Calculated properties

| formula | functional | result |
|---|---|---|
| adsorbed oxygen on a single-layer Nb skin on Mo(110) | r²SCAN (our DFT code) | O adatom adsorption energy (1/4 ML) -5.01 eV; oxygen adsorption energy for the coverage step from 1/4 to 1/2 ML -4.52 eV; adsorption energy of oxygen on increasing the coverage from 1/2 to 1 ML -3.79 eV; ΔWF at 1/4 ML coverage -0.09 eV |
| Sn-doped a-Ti<sub>0.33</sub>(Si,Ge)0.67/Si<sub>0.5</sub>Ge<sub>0.5</sub> contact (sample 4, dopant on Ge site 4 in plane 2, next to 1 Ti, 3 Ge and 1 Si) | HSE06 with spin–orbit coupling | segregation energy relative to the bulk 0.0336 eV; ΔSBH for electrons -0.00443 eV |
| substitutional gallium impurity at the a-Ni<sub>0.50</sub>(Si,Ge)0.50-on-Si<sub>0.5</sub>Ge<sub>0.5</sub> contact (sample 1, atomic plane 3, Si site 1, first shell of 2 Ge and 2 Si) | r²SCAN | volume expansion caused by the dopant 0.723 Å^3; remaining energy difference once the dopant is removed -0.0016 eV; magnitude of the irreversible volume change left after dopant removal 0.71 Å^3 |
| chemisorbed oxygen on Fe(110) with +2.5% lattice strain | r²SCAN (VASP) | O adatom adsorption energy (1/4 ML) -3.62 eV; oxygen adsorption energy for the coverage step from 1/4 to 1/2 ML -2.59 eV; adsorption energy of oxygen on increasing the coverage from 1/2 to 1 ML -1.50 eV; wavenumber of the perpendicular mode of adsorbed O at 1/4 ML 477 cm-1 |
| oxygen chemisorbed on a one-atom-thick copper overlayer on rhodium on the (0001) face of ruthenium at +3 percent strain | BEEF-vdW (Quantum ESPRESSO, free layers: 2, layers: 4) | O adatom adsorption energy (1/4 ML) -1.89 eV; oxygen adsorption energy for the coverage step from 1/4 to 1/2 ML -0.87 eV; adsorption energy of oxygen on increasing the coverage from 1/2 to 1 ML 0.429 eV |
| Sb for Ge in plane 4 (site 3, with 1 Ge and 3 Si as neighbours) at a contact of amorphous Ti0.50(Si,Ge)0.50 on Si0.5Ge0.5, sample 4 | HSE06 (our DFT code, unrelaxed) | segregation energy relative to the bulk -0.457 eV; ΔSBH for electrons -0.635 eV |
| B migration in charge state +1 along O-Si⁴⁺-O at a thick rough Si(001)/SiO<sub>2</sub> interface under -2.0% strain (model C, around site 25, Si-O-Si angles 136° and 142°) | HSE06 | reaction energy of the hop -0.537 eV; activation energy for migration 2.86 eV |
| Ga-doped a-Ti<sub>0.33</sub>Si<sub>0.67</sub>/Si contact (sample 2, dopant on Si site 1 in plane 2, with 4 Si neighbors) | a tunnelling model on r²SCAN (VASP, unrelaxed) | log10(ρc [Ω·cm²]) -9.27 |
| Sb-doped a-Ti<sub>0.50</sub>Si<sub>0.50</sub>/Si contact (sample 25, dopant on Si site 1 in plane 1, with 4 Si neighbors) | PET-MAD (a learned potential, unrelaxed) | segregation energy relative to the bulk 0.274 eV |
| oxygen adsorbed on a single atomic layer of platinum on ruthenium (0001) after a dose of 30 langmuir of O<sub>2</sub> at 200 kelvin | kinetic Monte Carlo on BEEF-vdW (VASP) | O coverage 0.00 ML |
| Sn for Si in plane 3 (site 3, with 4 Si as neighbours) at a contact of amorphous Co0.50Si0.50 on Si, sample 2 | PET-MAD (a learned potential, unrelaxed) | segregation energy relative to the bulk -0.135 eV |
| S-doped Cu Σ9(221) grain boundary (S replacing Cu at the open site) | PET-MAD (a learned potential) | segregation energy per defect -0.0848 eV; γ<sub>GB</sub> 0.805 J m-2; GB expansion e<sub>GB</sub> 0.985 Å |
| O on Hf(0001) | HSE06 (VASP) | O adatom adsorption energy (1/4 ML) -6.48 eV; oxygen adsorption energy for the coverage step from 1/4 to 1/2 ML -6.30 eV; adsorption energy of oxygen on increasing the coverage from 1/2 to 1 ML -5.55 eV; ΔWF at 1/4 ML coverage -0.29 eV |
| silicon atom hopping along the O-Si⁴⁺-O linkage around site 13 (Si-O-Si bond angles of 120° and 151°) in an amorphous SiO<sub>2</sub> network with one oxygen vacancy | r²SCAN (VASP, on a learned potential's structure) | formation energy (reference: atom in c-Si) 4.62 eV; reaction energy of the hop 0.141 eV; activation energy for migration 1.36 eV |
| phosphorus diffusion via the O–Si⁴⁺–O path around site 5 (∠Si–O–Si = 129° and 154°) in Si(110)/SiO<sub>2</sub> interface model C strained by +3.0% | PET-MAD (a learned potential) | formation energy (reference: atom in c-Si) 3.65 eV; reaction energy of the hop -0.776 eV |
| a Σ9(221) grain boundary in Cu with C in hole 1 and C in hole 2 and C in hole 3 and C for its roomy atom | PET-MAD (a learned potential) | segregation energy per defect -0.955 eV; γ<sub>GB</sub> -2.32 J m-2; GB expansion e<sub>GB</sub> 1.35 Å |
| (21-30) grain boundary in Ru (structure 2) with a vacancy at the tight site | PET-MAD (a learned potential) | segregation energy per defect -0.117 eV; γ<sub>GB</sub> 2.73 J m-2; GB expansion e<sub>GB</sub> 0.520 Å |
| Si(110)/SiO<sub>2</sub> interfacial H hop (path Si(0)-Ge-CH<sub>2</sub>, Si(2+) replaced by Ge, O replaced by CH<sub>2</sub>, model H, entry #20, Si-Si 2.40 Å, Si-O-Si 129 deg, strain +3.0%) | r²SCAN (CP2K, on a learned potential's structure) | reaction energy of the hop -0.0189 eV; activation energy for migration 1.77 eV |
| substitutional selenium impurity at the a-Ti<sub>0.50</sub>(Si,Ge)0.50-on-Si<sub>0.5</sub>Ge<sub>0.5</sub> contact (sample 13, atomic plane 3, Si site 2, first shell of 1 Ge and 3 Si) | HSE06 (our DFT code, unrelaxed) | segregation energy relative to the bulk -0.948 eV; ΔSBH for electrons -0.508 eV |
| O<sub>2</sub>/Ti(0001) (θ<sub>O</sub> = 1/4 ML) | r²SCAN (our DFT code) | O<sub>2</sub> dissociation activation energy E<sub>a</sub> 0.00 eV; energy change on dissociative chemisorption of O<sub>2</sub> -11.9 eV; work function Φ before O<sub>2</sub> reaches the surface 4.29 eV |
| S hopping along Ge(for Si³⁺)-Te(for O)-Si⁴⁺ at a Si(111)/SiO2 interface, model C (across 8: Si-O-Si 132°) | PET-MAD (a learned potential) | reaction energy of the hop -1.45 eV; activation energy for migration 0.457 eV |
| S migration pathway in a-SiO<sub>2</sub> (structure E) along the 145° Si⁴⁺-O-Si⁴⁺ bridge at site 38 | PET-MAD (a learned potential) | formation energy (reference: atom in c-Si) 3.27 eV; activation energy for migration 0.477 eV |
| insertion of SiHCl into the H<sub>3</sub>Si–SiH<sub>3</sub> bond | ωB97M-V (Psi4, def2-TZVPD) | ΔE‡_ins 18.38 kJ mol⁻¹; overall reaction energy -176.42 kJ mol⁻¹; singlet-to-triplet excitation energy of the inserting species 159.93 kJ mol⁻¹ |
| Si(+1)–O–Si(+4) diffusion step for Ge at crossing 11 (130° Si–O–Si angle) of the model D Si(110)–SiO<sub>2</sub> boundary | HSE06 | formation energy (reference: atom in c-Si) 3.53 eV; activation energy for migration 0.759 eV |